Computed values

LAK on r2SCAN geometries run on non-crystalline Ga-Zn oxide of metal composition Ga:Zn = 1:2, O atom (neighbours Zn at 1.82 Å (which has 3 O), Ga at 1.87 Å (4 O), Zn at 1.97 Å (4 O); 3.85 Å from the defect) at an O vacancy with one H 2.1 Å away (charge +1; as H on metal; the missing O was bonded to 3 Ga; the metals nearest to the vacant site are Ga at 1.9 Å, Ga at 2.2 Å, Ga at 2.4 Å, Zn at 2.6 Å and Zn at 2.7 Å) (remark: such values missed their lab check; a learned potential made the glass) finished: NQCC C_Q for ¹⁷O = 4.24 MHz, electric-field-gradient (EFG) asymmetry η = 0.18
r²SCAN run on non-crystalline Ga-Zn oxide of metal composition Ga:Zn = 1:5, O atom (bonded to 1 Ga and 2 Zn at 1.82 to 1.94 Å), defect-free, melt-quenched sample 7 (remark: such values missed their lab check; a learned potential made the glass) finished: NQCC C_Q for ¹⁷O = 4.38 MHz, electric-field-gradient (EFG) asymmetry η = 0.84
HSE06 on r2SCAN geometries run on amorphous indium gallium zinc oxide with an atomic ratio of In:Ga:Zn = 2:3:1, O atom (bonded to 1 In and 2 Ga; 3.36 Å from the defect) at an O vacancy (charge +2; the missing O was bonded to 2 In, 1 Ga and 1 Zn; nearest metals In at 2.3 Å, In at 2.6 Å, Zn at 2.7 Å, Ga at 2.7 Å and In at 3.4 Å) (remark: such values missed their lab check; a learned potential made the glass) finished: NQCC C_Q for ¹⁷O = 6.09 MHz
LAK on r2SCAN geometries run on non-crystalline In-Ga oxide of metal composition In:Ga = 1:2, O atom (bonded to 1 In and 2 Ga; 3.83 Å from the defect) at interstitial H (charge +1; as a hydroxyl; nearest metals Ga at 2.4 Å, Ga at 2.5 Å, In at 3.0 Å, Ga at 3.2 Å and Ga at 3.3 Å) (remark: such values missed their lab check; a learned potential made the glass; includes a lasting rearrangement of the glass) finished: NQCC C_Q for ¹⁷O = 4.95 MHz